DFT results

Within HSE06 on r2SCAN geometries, an O atom (neighbours Ga at 1.86 Å (which has 4 O), Zn at 1.98 Å (5 O), Ga at 2.09 Å (6 O), In at 2.39 Å (3 O); 3.49 Å from the defect) at an O vacancy (charge 0; the missing O was bonded to 1 In, 1 Ga and 2 Zn; nearest metals In at 1.5 Å, Ga at 1.8 Å, Zn at 2.2 Å, Zn at 2.7 Å and Ga at 3.5 Å) in amorphous InGaZnO4 (cooled at 3 K/ps) (remark: such values missed their lab check; a learned potential made the glass; includes a lasting rearrangement of the glass) is found to have a ¹⁷O quadrupolar coupling constant C_Q of 3.07 MHz and an asymmetry parameter of the nuclear quadrupole interaction of 0.85.